Computed values

Ti4WRu (P4/mmm) by OFR2 → density of states within about 0.2 eV of the Fermi energy 1.505 states/eV per atom
HfZr₄ (Immm, No. 71), -2% biaxial strain in the (010) plane by DFT-r2SCAN → density of states within about 0.2 eV of the Fermi energy 0.814 states/eV per atom, energy relative to the unstrained structure 12.28 meV per atom, mean in-plane stress σ∥ (positive = tensile) -4.394 GPa
Ta₂WRu (Fm3̄m, No. 225) by r2SCAN+SOC → density of states within about 0.2 eV of the Fermi energy 0.319 states/eV per atom
δ′-Ti₂N (I4₁/amd, No. 141), +2% biaxial strain in the (001) plane, other dimensions held by MN15-L → density of states within about 0.2 eV of the Fermi energy 0.395 states/eV per atom
Hf2N (P-3m1) by r2SCAN+SOC → density of states within about 0.2 eV of the Fermi energy 0.681 states/eV per atom, ⟨vF⟩ 3.383 10⁵ m/s
VGa (Cmmm, No. 65) by LAK → density of states within about 0.2 eV of the Fermi energy 0.680 states/eV per atom, ⟨vF⟩ 4.095 10⁵ m/s
CaCu₂Sn₂ (C2/m, No. 12), -1.5% uniaxial strain along [001] by DFT (LDA) → density of states within about 0.2 eV of the Fermi energy 0.373 states/eV per atom
K₂TiRuC₆ (Fm3̄m, No. 225), on the lattice of K2TiRuO6 by PBEsol+SOC → density of states within about 0.2 eV of the Fermi energy 0.435 states/eV per atom
Ta4GaAlC2 (P-6m2) by r2SCAN+D3(BJ)-ATM+SOC → density of states within about 0.2 eV of the Fermi energy 0.349 states/eV per atom
NiCoGe₂Si₂ (R3m, No. 160) by DFT-PBEsol → density of states within about 0.2 eV of the Fermi energy 0.222 states/eV per atom, G_Hill 61.18 GPa, VRH Young's modulus 161.7 GPa, elastic stiffness constant C11 242.7 GPa, elastic stiffness constant C12 113.0 GPa, elastic stiffness constant C13 101.4 GPa
Rh₂Cu₃ (R3̄m, No. 166), +1% biaxial strain in the (0001) plane by optB88-vdW → density of states within about 0.2 eV of the Fermi energy 0.912 states/eV per atom
Mo₃Al₅ (Cmmm, No. 65), on the lattice of Ta3Al5 by DFT-r2SCAN → density of states within about 0.2 eV of the Fermi energy 0.736 states/eV per atom
Zr2Tl (I4/mmm) by HISS → density of states within about 0.2 eV of the Fermi energy 0.440 states/eV per atom, ⟨vF⟩ 5.209 10⁵ m/s, elastic stiffness constant C11 121.3 GPa, elastic stiffness constant C12 134.6 GPa, elastic stiffness constant C13 93.18 GPa, elastic stiffness constant C33 132.2 GPa
Ta₂SiGe (Cmmm, No. 65) by DFT (LDA) → density of states within about 0.2 eV of the Fermi energy 0.417 states/eV per atom, ⟨vF⟩ 7.425 10⁵ m/s
Pd₂Mg₃ (P3̄m1, No. 164) by DFT-PBEsol → density of states within about 0.2 eV of the Fermi energy 0.378 states/eV per atom, G_Hill 31.73 GPa, VRH Young's modulus 83.45 GPa, elastic stiffness constant C11 115.4 GPa, elastic stiffness constant C12 60.09 GPa, elastic stiffness constant C13 47.11 GPa
Zr₄ZnInN₂ (P6̄m2, No. 187), on the lattice of Ti4ZnInN2 by DFT-HSE06 → density of states within about 0.2 eV of the Fermi energy 0.246 states/eV per atom